Formula  Space group  Case  Theory  Remark  Formation energy [eV/atom]
V2Sn2S7Se  P3m1, trigonal  -  r²SCAN+D3(BJ)-ATM  doubtful: it includes the strain energy of another functional's geometry  -0.75
GePb3C3Sn  Pm, monoclinic  -  PBEsol  -  1.18
MgZnCl4  C2/m, monoclinic  -  PBE+D3(BJ)  -  -1.60
Ti3Cu  Pm-3n, cubic  -  WC  -  -0.07
TiMo3  Fm-3m, cubic  -  PET-OMat-S (machine-learned potential)  -  -0.11
PbCu2S2  I4/mmm, tetragonal  -  AM05  -  -0.22
Au3Bi3In2Sn  P3m1, trigonal  -  LDA  -  -0.12
CuMnSeTe  Cm, monoclinic  -  PBEsol  -  -0.12
CuZn3O4  Pm  -  MACE-MPA-0 (machine-learned potential)  -  -1.28
FeCoNi2  Pmm2  -  SevenNet-0 (machine-learned potential)  -  -0.02
Au4NI  I-4m2, tetragonal  -  LDA  doubtful: it includes the strain energy of another functional's geometry  0.47
TlAuBi2  P4/mmm, tetragonal  -  PET-OMAD-S (machine-learned potential)  -  0.10
In4Al2N3P3  Cm, monoclinic  -  SCAN  doubtful: it includes the strain energy of another functional's geometry  -0.31
VNbO4  Cmmm  -  vdW-DF-C09  doubtful: it includes the strain energy of another functional's geometry  -2.73
BaGe  P63/mmc  started as wurtzite  LDA  -  0.23
SnGe3S4  Cm, monoclinic  -  PBEsol  -  -0.35
InAl2  Immm, orthorhombic  -  PBE  -  0.15
Ge4Sn  I-4m2  -  LDA  -  0.04
PbZrSe3  R3m, rhombohedral  -  rev-vdW-DF2  -  -0.95
InGa2N3  Cm, monoclinic  -  PET-MAD-S 1.6 (machine-learned potential)  -  -0.43
AuAlTe2  P-3m1, trigonal  -  MACE-MPA-0 (machine-learned potential)  -  -0.13
platinum dibismuthide  P-3m1, trigonal  initial symmetry C2/m  PBEsol  -  -0.20
KNa2LiO2  I4mm  -  PBEsol  -  -1.29
Al5P2As3  R3m, rhombohedral  -  PET-OMat-S (machine-learned potential)  -  -0.53